DFT results

## amorphous SiO₂ with 4.1×10¹⁴ OH/cm², reaction Ru(tmm)(CO)3 → Ru(tmm)(CO)2* + CO (Ru(tmm)(CO)3 = tricarbonyl(trimethylenemethane)ruthenium) at a full inhibitor layer of 2,2,6,6-tetramethyl-3,5-heptanedione (enol) (bound by Hthd + OH* → C11H19O2* + H2O; 1.4 per nm²), less one molecule per cell,, 1.45 nm² supercell
r²SCAN+rVV10 results
remark: not checked against measurements; from a constrained structure, not a true saddle; one patch of a glass that a learned potential made; the constraint may raise the top; the slab has a lower form
saddle-point energy relative to the isolated reactants: 1.51 eV
surface reaction barrier starting from the adsorbed state: 2.32 eV
increase in TS energy caused by the inhibitor, relative to the uninhibited surface, each at its best site: 0.47 eV